Calculated properties

compound & symmetry & system & theory & remark & result \\
\hline
non-crystalline In–Ga–Zn oxide with [In]:[Ga]:[Zn] = 5:1:3 & - & In atom (bonded to 5 O; to 6 O without the defect; 2.93 Å from the defect) at interstitial H (charge -1; as H on metal; nearest metals In at 1.8 Å, In at 2.0 Å, Zn at 2.5 Å, Zn at 2.7 Å and In at 2.9 Å) & LAK on r2SCAN geometries & such values missed their lab check, which had only other elements; a learned potential made the glass; usually not the lowest form at this charge & quadrupole coupling C_Q of ¹¹⁵In -263 MHz \\
bare monoclinic HfO2(001) & - & surface Hf atom (bonded to 6 O; 0.9 Å below the adsorbate-free surface's top heavy atom) beside reacted HCOOH (split into CHO2 (on Hf) and H (on O)), coverage 0.95 per nm² & HSE06 ΔSCF on r2SCAN+rVV10 geometries & its lab check passed, but had no case like this; the surface is metastable, as it has a lower form; other products may be lower; less sure for a transition metal in a compound & core-level Hf 4f7/2 binding-energy shift (relative to the substrate's own line) 0.03 eV \\
the reaction MoF6* → MoF5* + F* on Mo(110) precovered with 23.2 B per nm² & - & 1.12 nm² cell & r2SCAN+rVV10//rev-vdW-DF2 & this method puts whole depositions too far uphill; a ligand has nearly left the adsorbed molecule & reaction energy (each species adsorbed separately) -1.66 eV \\
amorphous indium-gallium oxide (1:5 In:Ga) & - & O atom (bonded to 1 In and 3 Ga; to 1 In and 2 Ga without the defect; 2.64 Å from the defect) at an O vacancy with two H 4.0 and 5.8 Å away (charge +2; as one H on metal and a hydroxyl; the missing O was bonded to 3 Ga; the metals nearest to the vacant site are Ga at 2.1 Å, Ga at 2.2 Å, Ga at 2.6 Å, Ga at 2.8 Å and Ga at 3.0 Å) & r2SCAN & such values missed their lab check; a learned potential made the glass; includes a lasting rearrangement of the glass & quadrupole coupling C_Q of ¹⁷O 2.31 MHz; field-gradient asymmetry η 0.49 \\
the gas-phase oxygen transfer CuI + N2O → CuOI + N2 & - & - & ωB97X-D3(BJ) & - & transition-state entropy at 298 K and 1 bar (relative to the separated reactants, triplet path, step 1 of 2) -122.5 J/(mol K); zero-point contribution to the transition-state enthalpy (relative to the separated reactants, triplet path, step 1 of 2) -3.8 kJ/mol \\
unfunctionalized (0001) face of hexagonal La$_{2}$O$_{3}$ & - & Si atom (in Cl2HSi; bonded to H and 2 Cl, and to O of the surface) of reacted SiHCl3 (split into Cl2HSi (on La and O) and Cl (on La)), θ = 0.83 nm⁻² & PBEsol ΔSCF on r2SCAN+rVV10 geometries & not checked against measurements; other products may be lower; a little less sure, as it converged slowly & core-level Si 2p3/2 binding-energy shift (relative to Si bonded to H and 3 Cl in gaseous SiHCl3) -2.28 eV \\
amorphous indium-gallium oxide (1:2 In:Ga) & - & In atom (with a share of the trapped electrons; neighbours O at 2.06, 2.13, 2.15 and 2.45 Å; nearest metal Ga at 2.82 Å; 1.82 Å from the defect) at an O vacancy (charge 0; the missing O was bonded to 2 In and 2 Ga; nearest metals Ga at 1.5 Å, In at 1.8 Å, In at 2.2 Å, Ga at 2.5 Å and Ga at 3.7 Å) & r2SCAN ΔSCF & not checked against measurements; a learned potential made the glass & core-level In 3d binding-energy shift (relative to its element's mean in the defect-free film) -0.04 eV \\
non-crystalline In–Ga–Zn oxide with [In]:[Ga]:[Zn] = 3:1:2 & - & In atom (neighbours O at 2.13, 2.16, 2.16, 2.24, 2.27 and 2.28 Å; nearest metal Ga at 2.94 Å; 1.95 Å from the defect) at an O vacancy (charge +2; the missing O was bonded to 2 In, 1 Ga and 1 Zn; nearest metals In at 1.9 Å, Ga at 2.0 Å, In at 2.6 Å, In at 2.9 Å and Zn at 3.2 Å) & HSE06 ΔSCF on r2SCAN geometries & not checked against measurements; a learned potential made the glass; includes a lasting rearrangement of the glass; without the cell's charged background, about 0.2 eV higher per unit of positive charge & core-level In 3d binding-energy shift (relative to its element's mean in the defect-free film) 0.23 eV \\
Na$_{2}$Si$_{2}$O$_{5}$ in the amorphous state & - & reaction Na-O + H2 → Na-H + H-O of one molecule with one Na-O bond, lowest among the bonds of this kind examined & PBE0-D3(BJ) on r2SCAN+rVV10 geometries & the same calculation in r2SCAN+rVV10 missed its lab check on reaction energies; a learned potential made the glass; the search is unsure in glasses with a metal; the attacked bond doesn't fully break & reaction energy (from the free gas and the empty glass, negative if favourable) 0.42 eV \\
In$_{2}$O$_{3}$ in the amorphous state & - & O atom (neighbours In at 2.10 Å (which has 6 O), In at 2.11 Å (6 O), In at 2.23 Å (6 O), In at 2.32 Å (6 O)), no defects, quench #5, broadening = 1 eV, energy calibrated to expt. ZnO peak & r2SCAN with a full core hole & such values missed their lab check; a learned potential made the glass & onset of the O K-edge absorption (where the cross-section reaches 0.25 Mb) 531.42 eV; centroid of the O K-edge absorption (over 528 to 548 eV) 538.36 eV; peak energy of the O K-edge absorption (1st of 2 peaks) 533.4 eV; peak energy of the O K-edge absorption (2nd of 2 peaks) 538.7 eV \\
isolated Pd adatom on H-terminated Si(100)-(2×1) (one H per dimer atom) & - & - & rev-vdW-DF2 & the same calculation in r2SCAN+rVV10 missed its lab check on metal adatoms; the adatom is metastable, as it's lower once it enters or rearranges the surface & adsorption energy from the free atom (negative if bound) -3.138 eV \\
tetragonal Ru$_{2}$Al$_{3}$ & I4/mmm, #139 & unsupported (001) film with a thickness of 2.14 nm, made, 15 atomic layers thick, terminated on each side by Al 1.26 Å above the next Ru plane before relaxation, current in the [010] direction at 300 K & PBEsol on rescaled r2SCAN geometries & not checked against measurements & ballistic conductance per width (Fermi level shifted by -0.2 eV) 15.8 G₀/nm; ballistic conductance per width (Fermi level shifted by -0.1 eV) 14.4 G₀/nm; ballistic conductance per width (Fermi level shifted by +0.1 eV) 12.7 G₀/nm; ballistic conductance per width (Fermi level shifted by +0.2 eV) 12.0 G₀/nm \\